DFT results

Within mBEEF, the (101) PtTe surface (P42/mmc) (thickness t = 10.2 Å) is found to have an E_vac − E_F of 5.28 eV.

The (10-10) surface of Hf2VC3 (P-3m1) (8.2 Å film) was studied in v2-sregTM, where its E_vac − E_F equals 3.43 eV.

Within HSEsol, the (11-20) AuSn2Sb surface (R3m) (thickness t = 4.1 Å) is found to have an E_vac − E_F of 4.83 eV.

Within DFT-PBEsol, the (110) surface of HfZrAg (P4/mmm) (9.0 Å film) is found to have an E_vac − E_F of 3.82 eV.

Within HSE12, the (0001) surface of Mg2Ga (P63/mmc) (14.4 Å film) (remark: doubtful) is found to have an E_vac − E_F of 3.83 eV.

A neutral V_Ti center in a sheet of ordered Zr0.25Ti0.75Se2 (36-atom supercell) was studied in SCAN+rVV10, where its E_vac − E_F equals 6.01 eV.

A slab cut parallel to the (001) plane of Sc2TaNbGe2 (approx. thickness 15 Å, Ti instead of the outermost Sc) was studied in optB86b-vdW, where its E_vac − E_F equals 3.85 eV.

The (110) surface of PdAu2Sn4 (C2/m) (11.7 Å film) was studied in DFT-PBEsol, where its E_vac − E_F equals 4.41 eV.

Within SOGGA, the (110) Ru3RhAl4 surface (P4/mmm) (thickness t = 8.4 Å) is found to have an E_vac − E_F of 4.77 eV.

Within DFT-HSE06, the (100) CaCu2As2 surface (P4/nmm) (thickness t = 8.2 Å) is found to have an E_vac − E_F of 4.39 eV.

Within DFT (LDA), the (101) surface of ScV2Ga4 (I4/mmm) (12.0 Å film) is found to have an E_vac − E_F of 4.89 eV.

Within DFT-HSE06, the (110) Co2PtPd surface (P4/mmm) (thickness t = 3.7 Å) (remark: doubtful: the cells may be in different spin or electronic states, so their differences needn't come from the stated change) is found to have an E_vac − E_F of 4.82 eV.

the (100) Th2Pd2In surface (P4/mbm) (thickness t = 3.9 Å) was studied in DFT-r2SCAN, where its E_vac − E_F equals 3.20 eV.

A slab cut parallel to the (001) plane of YRuSn2 (~11 Å thick, indexed on the ordered crystal's axes, outermost Sn replaced by Pb) was studied in TM, where its E_vac − E_F equals 3.80 eV.

Within DFT-PBEsol, the (001) surface of CaCoGa4 (Pmma) (13.5 Å film) is found to have an E_vac − E_F of 3.21 eV.

the (001) Ir2CoGe4 surface (C2/m) (thickness t = 11.1 Å) was studied in DFT-PBEsol, where its E_vac − E_F equals 4.79 eV.